Calculated properties

* Zn$_4$Sr$_3$Si$_4$ [Immm, No. 71]: r2SCAN elastic constant (C11) 145 GPa, elastic constant (C12) 28.0 GPa, elastic constant (C13) 33.8 GPa, elastic constant (C22) 93.7 GPa, elastic constant (C23) 32.4 GPa, elastic constant (C33) 143 GPa
* CuMgS$_2$O$_8$ [P2$_1$/c, No. 14]: r2SCAN elastic constant (C46) -0.7 GPa
* Zn$_3$Au$_2$Mn [Cmmm, No. 65]: r2SCAN elastic constant (C11) 148 GPa, elastic constant (C12) 109 GPa, elastic constant (C13) 112 GPa, elastic constant (C22) 155 GPa, elastic constant (C23) 94.3 GPa, elastic constant (C33) 151 GPa
* CuRuMg$_4$La$_2$ [Amm2, No. 38]: r2SCAN elastic constant (C44) 22.3 GPa, elastic constant (C55) 29.5 GPa, elastic constant (C66) 43.1 GPa
* Ni$_3$Sr$_3$Si$_7$ [Amm2, No. 38]: r2SCAN elastic constant (C44) 75.8 GPa, elastic constant (C55) 66.0 GPa, elastic constant (C66) 53.9 GPa
* In$_6$SbO$_{12}$ [R-3, No. 148]: r2SCAN elastic constant (C11) 232 GPa, elastic constant (C12) 152 GPa, elastic constant (C13) 130 GPa, elastic constant (C33) 263 GPa, elastic constant (C44) 45.5 GPa, elastic constant (C14) -4.2 GPa
* LaGe$_3$ [R-3m, No. 166]: r2SCAN elastic constant (C11) 127 GPa, elastic constant (C12) 47.8 GPa, elastic constant (C13) 45.0 GPa, elastic constant (C33) 105 GPa, elastic constant (C44) 29.4 GPa, elastic constant (C14) -5.3 GPa
* UScO$_4$ [P2$_1$/c, No. 14]: r2SCAN+U elastic constant (C44) 95.3 GPa, elastic constant (C55) 75.3 GPa, elastic constant (C66) 124 GPa, elastic constant (C15) 46.9 GPa, elastic constant (C25) -0.8 GPa, elastic constant (C35) 48.5 GPa
* Mn$_3$YBa$_4$O$_{12}$ [R-3m, No. 166]: r2SCAN+U elastic constant (C11) 203 GPa, elastic constant (C12) 73.6 GPa, elastic constant (C13) 72.6 GPa, elastic constant (C33) 221 GPa, elastic constant (C44) 29.8 GPa, elastic constant (C14) -4.7 GPa
* TaHf$_3$C$_2$As$_2$ [P3m1, No. 156]: r2SCAN elastic constant (C11) 311 GPa, elastic constant (C12) 110 GPa, elastic constant (C13) 138 GPa, elastic constant (C33) 357 GPa, elastic constant (C44) 168 GPa, elastic constant (C14) -1.4 GPa
* Pd$_3$Gd [Pm-3m, No. 221]: r2SCAN elastic constant (C11) 194 GPa, elastic constant (C12) 106 GPa, elastic constant (C44) 67.6 GPa
* strontium pyrovanadate [P-1, No. 2]: r2SCAN elastic constant (C24) 3.0 GPa, elastic constant (C25) -0.5 GPa, elastic constant (C26) -11.6 GPa, elastic constant (C34) -0.7 GPa, elastic constant (C35) 4.0 GPa, elastic constant (C36) -8.5 GPa
* Zn$_8$Ag$_3$Y$_3$ [Immm, No. 71]: r2SCAN elastic constant (C11) 144 GPa, elastic constant (C12) 76.4 GPa, elastic constant (C13) 43.6 GPa, elastic constant (C22) 115 GPa, elastic constant (C23) 67.8 GPa, elastic constant (C33) 147 GPa
* silver nitrate [R3c, No. 161]: r2SCAN elastic constant (C11) 64.2 GPa, elastic constant (C12) 41.7 GPa, elastic constant (C13) 21.7 GPa, elastic constant (C33) 29.9 GPa, elastic constant (C44) 6.0 GPa, elastic constant (C14) 4.3 GPa
* Nd5O4(TeO3)2Cl3 [C2/m]: r2SCAN elastic constant (C11) 145 GPa, elastic constant (C12) 67.3 GPa, elastic constant (C13) 26.5 GPa, elastic constant (C22) 145 GPa, elastic constant (C23) 22.9 GPa, elastic constant (C33) 86.1 GPa
* Y5SnTe5 [C2/m]: r2SCAN+rVV10 elastic constant (C11) 99.5 GPa, elastic constant (C12) 14.2 GPa, elastic constant (C13) 31.5 GPa, elastic constant (C22) 143 GPa, elastic constant (C23) 15.0 GPa, elastic constant (C33) 104 GPa
* bismuth cobaltite [Pnma, No. 62]: r2SCAN+U elastic constant (C11) 253 GPa, elastic constant (C12) 129 GPa, elastic constant (C13) 123 GPa, elastic constant (C22) 244 GPa, elastic constant (C23) 112 GPa, elastic constant (C33) 254 GPa
* Ag$_2$BaAsS$_4$ [I222, No. 23]: r2SCAN+rVV10 (remark: elastically unstable) elastic constant (C11) 87.1 GPa, elastic constant (C12) 45.2 GPa, elastic constant (C13) 34.4 GPa, elastic constant (C22) 58.9 GPa, elastic constant (C23) 27.7 GPa, elastic constant (C33) 53.6 GPa
* AgPrAs$_2$ [Pnma, No. 62]: r2SCAN elastic constant (C44) 60.7 GPa, elastic constant (C55) 43.4 GPa, elastic constant (C66) 43.5 GPa
* Hf2CBi2 [R-3m]: r2SCAN+rVV10 elastic constant (C11) 200 GPa, elastic constant (C12) 70.0 GPa, elastic constant (C13) 14.0 GPa, elastic constant (C33) 66.2 GPa, elastic constant (C44) 5.4 GPa, elastic constant (C14) -3.8 GPa
* C11H19ClNNbOSi [P-1]: r2SCAN+rVV10 elastic constant (C44) 9.1 GPa, elastic constant (C55) 7.3 GPa, elastic constant (C66) 5.7 GPa, elastic constant (C14) -0.8 GPa, elastic constant (C15) 2.2 GPa, elastic constant (C16) 1.7 GPa
* TeO2 [P-1]: r2SCAN elastic constant (C11) 32.8 GPa, elastic constant (C12) 18.0 GPa, elastic constant (C13) 26.2 GPa, elastic constant (C22) 62.6 GPa, elastic constant (C23) 14.3 GPa, elastic constant (C33) 66.8 GPa
* SnAg$_2$La$_2$ [Immm, No. 71]: r2SCAN elastic constant (C44) 11.4 GPa, elastic constant (C55) 25.8 GPa, elastic constant (C66) 33.8 GPa
* MgBa$_2$O$_3$ [C2/c, No. 15]: r2SCAN elastic constant (C44) 35.7 GPa, elastic constant (C55) 44.0 GPa, elastic constant (C66) 23.2 GPa, elastic constant (C15) -11.9 GPa, elastic constant (C25) -4.7 GPa, elastic constant (C35) 0.0 GPa